Calculated properties

| formula | space group | system | method | normal traction T_n at rigid opening δ = 0.25 Å [GPa] | normal traction T_n at rigid opening δ = 0.45 Å [GPa] | normal traction T_n at rigid opening δ = 0.65 Å [GPa] | normal traction T_n at rigid opening δ = 0.9 Å [GPa] | normal traction T_n at rigid opening δ = 1.4 Å [GPa] | normal traction T_n at rigid opening δ = 2.2 Å [GPa] |
|---|---|---|---|---|---|---|---|---|---|
| Ir | Fm-3m, cubic | (111) cleavage through a layer of substitutional Pd on Ir sites, 3.91 Pd per nm² or 1 per 4 primitive cells of the plane, neutral cell, cut between atomic planes 2.22 Å apart | DFT-r2SCAN | 33.8 | 39.0 | 35.9 | 28.4 | 14.5 | 4.25 |